Simulation summary

According to DFT (PBEsol), the Rh_n cluster (n = 4) on silylated α-cristobalite SiO₂(101) (OSiMe3 coverage 2.4 nm⁻², OH coverage 2.4 nm⁻²) (lowest-energy isomer identified, without surface reaction) (remark: the same calculation in r2SCAN+rVV10 missed its lab check; an atom lies within the surface; may include a change of the surface itself; rests on an intact structure that is metastable against reacting with the surface) has an energy per atom to break the cluster up completely into isolated adatoms on the surface of 1.21 eV and an energy to remove one atom from the cluster as an isolated adatom of 2.68 eV.
According to RPBE, Au_4/(2×2)-O/Ru(0001) (θ_O = 0.25 ML, O at hcp sites) (lowest-energy isomer identified, without surface reaction) (remark: the same calculation in r2SCAN+rVV10 missed its lab check; a larger cell may hold a lower, longer shape) has an energy per atom to break the cluster up completely into isolated adatoms on the surface of 0.09 eV, an energy to remove one atom from the cluster as an isolated adatom of 0.14 eV, an energy per metal atom referenced to the bulk phase of the metal of 0.23 eV, a cohesive energy per atom of the adsorbed cluster, including its bonding to the surface, vs. free atoms (positive = bound) of 2.22 eV and a dissociation energy into adsorbed 2-atom and 2-atom clusters of 0.41 eV.
At the r2SCAN+rVV10 level, Sn_4 cluster on the clean AlN(101̄0) surface (lowest-energy isomer identified, without surface reaction) (remark: this method missed its lab check) shows an energy per atom to break the cluster up completely into isolated adatoms on the surface of 0.62 eV, an energy to remove one atom from the cluster as an isolated adatom of 0.92 eV, a cohesive energy per atom of the adsorbed cluster, including its bonding to the surface, vs. free atoms (positive = bound) of 3.46 eV and a dissociation energy into adsorbed 2-atom and 2-atom clusters of 1.24 eV.
According to rev-vdW-DF2, Ru_2 cluster supported on a MoS₂ monolayer (lowest-energy isomer identified, without surface reaction) (remark: the same calculation in r2SCAN+rVV10 missed its lab check; a much lower form may have been missed; rests on an intact structure that is metastable against reacting with the surface) has an energy per atom to break the cluster up completely into isolated adatoms on the surface of 0.56 eV, an energy to remove one atom from the cluster as an isolated adatom of 1.12 eV, an energy per metal atom referenced to the bulk phase of the metal of 3.41 eV and a cohesive energy per atom of the adsorbed cluster, including its bonding to the surface, vs. free atoms (positive = bound) of 3.75 eV.
According to r2SCAN+rVV10, a 3-atom Cu cluster on bare hexagonal La2O3(0001) (lowest-energy isomer identified, without surface reaction) (remark: this method missed its lab check) has an energy per atom to break the cluster up completely into isolated adatoms on the surface of 0.99 eV, an energy to remove one atom from the cluster as an isolated adatom of 1.29 eV, an energy per metal atom referenced to the bulk phase of the metal of 1.74 eV and a cohesive energy per atom of the adsorbed cluster, including its bonding to the surface, vs. free atoms (positive = bound) of 2.39 eV.
According to r2SCAN+rVV10, a 3-atom Au cluster on monolayer h-BN (lowest form found, unreacted with the surface) (remark: this method missed its lab check) has an energy per atom to break the cluster up completely into isolated adatoms on the surface of 1.21 eV, an energy to remove one atom from the cluster as an isolated adatom of 1.12 eV, an energy per metal atom referenced to the bulk phase of the metal of 2.06 eV and a cohesive energy per atom of the adsorbed cluster, including its bonding to the surface, vs. free atoms (positive = bound) of 1.75 eV.
At the r2SCAN+rVV10 level, Co_4 cluster supported on a WS₂ monolayer (lowest-energy isomer identified, without surface reaction) (remark: this method missed its lab check) shows an energy per atom to break the cluster up completely into isolated adatoms on the surface of 0.62 eV and a cohesive energy per atom of the adsorbed cluster, including its bonding to the surface, vs. free atoms (positive = bound) of 2.76 eV.
At the rev-vdW-DF2 level, a cluster of 2 cobalt atoms on an octahedrally coordinated (1T) PtSe₂ monolayer (lowest-energy isomer identified, without surface reaction) (remark: the same calculation in r2SCAN+rVV10 missed its lab check; rests on an intact structure that is metastable against reacting with the surface) shows an energy per atom to break the cluster up completely into isolated adatoms on the surface of 0.16 eV, an energy to remove one atom from the cluster as an isolated adatom of 0.32 eV, an energy per metal atom referenced to the bulk phase of the metal of 2.51 eV and a cohesive energy per atom of the adsorbed cluster, including its bonding to the surface, vs. free atoms (positive = bound) of 2.66 eV.